Calculated properties

CsRbH2Te2 [Pm]; r²SCAN; formation energy -0.66 eV per atom
Zr2Ru3In [P4/mmm], on the lattice of Ta2Ru3In; GGA-PBEsol; phonon-limited resistivity at 300 K 7.1 μΩ cm
LuCuSi [P63mc], +3% biaxial strain in the (0001) plane; r²SCAN; theoretical band gap 0.00 eV
Pd2PtHf [P4/mmm, no. 123]; HSE; elastic constant C33 320.6 GPa; elastic constant C44 119.4 GPa; Poisson's ratio (Hill average) 0.287; longitudinal speed of sound in a polycrystal 4.779 km/s; transverse speed of sound in a polycrystal 2.613 km/s; elastic Debye temperature 345.4 K
B5P2AsSb2 [R3m, no. 160]; LDA (remark: doubtful: it includes the strain energy of another functional's geometry); formation energy 0.11 eV per atom
SnAl4Ni [P4/mmm, no. 123]; r²SCAN; density of states within about 0.2 eV of the Fermi level 0.297 states/eV per atom
InGaAl2N4 [Cm]; MACE-MPA-0 (machine-learned potential); formation energy -0.81 eV per atom
BaZrO3 [P63/mmc]; GW (G0W0 from PBEsol); theoretical band gap 4.72 eV; vs observed: BaZrO3 (cubic perovskite, Pm-3m): band gap = 5.33 eV
Zr3Te4Se2 [Cm]; r2SCAN+rVV10; mean distance from Te to its 3 nearest neighbours 2.908 Å
Ga4AlP3NSb [Cm]; PET-MAD-S 1.6 (machine-learned potential); bulk modulus 81 GPa
TlCu3Se2 [C2/m]; WC (remark: doubtful: it includes the strain energy of another functional's geometry); formation energy -0.17 eV per atom
Ti2SbS [R3m]; r²SCAN; lattice constant a 3.566 Å; lattice constant c 19.35 Å; density 5.832 g/cm³; mean distance to the nearest neighbour 2.517 Å
RuNiSrGe2 [I-4m2, no. 119], +3% biaxial strain parallel to (001), zero out-of-plane strain; r²SCAN; lowest optical phonon at the zone centre (negative if imaginary) 112.0 cm⁻¹
Mg2HfZn3 [P4/mmm]; MS1; volume 17.2 Å³ per atom
TaTi2Al4 [I4/mmm]; r2SCAN+rVV10; formation energy -0.31 eV per atom
CdSiN2 [I-42d, no. 122]; HSE; theoretical band gap 3.06 eV
GaPt2TiSr [I-4m2, no. 119]; HSE; bulk modulus 107 GPa
AlGaInAs3 [Cc, no. 9]; GW (G0W0 from HSE06); theoretical band gap 1.66 eV
FeAu5 [Cmmm]; GGA-PBEsol; bulk modulus 171 GPa
PMCA SnZnCu2S4, biaxial ε_∥ = -3.6%, (001) plane; GGA-PBEsol; density of states within about 0.2 eV of the Fermi level 0.063 states/eV per atom; energy relative to the unstrained cell 14.66 meV/atom; mean in-plane stress, positive in tension -3.447 GPa
GaInSc2O6 [P-3m1, no. 164], -2% axial strain in the [0001] direction; GGA-PBEsol; theoretical smallest direct gap 2.170 eV
rock-salt CaO [Fm-3m, no. 225], biaxial ε_∥ = -1%, (111) plane; r²SCAN; lattice constant a 4.787 Å; density 3.397 g/cm³; mean distance to the nearest neighbour 2.393 Å; shortest distance from Ca to its first shell of neighbours 2.393 Å; longest distance from Ca to its first shell of neighbours 2.393 Å; strain normal to the (111) plane 0.584 %; vs observed: unstrained CaO (Fm-3m): density = 3.32 g/cm³ (293 K, approximate); unstrained CaO (cF8, Fm-3m): a = 4.8 Å
In2Pt2LaB [P4/mmm, no. 123]; HSE; theoretical band gap 0.00 eV
RbCs2Br3 [P-3m1, no. 164]; GGA-PBEsol; lowest optical phonon at the zone centre (negative if imaginary) 38.41 cm⁻¹; mean electronic relative permittivity 2.637; long-wavelength refractive index (mean over directions) 1.624; birefringence (extraordinary less ordinary index) 0.002